1. ferroelectric orthorhombic HfO2, interstitial hydrogen atom complexed with a scandium-for-hafnium substitution: r2SCAN metastable trap level Et − Ev (0/-) 4.79 eV, metastable trap level Et − Ev (-/2-) 2.12 eV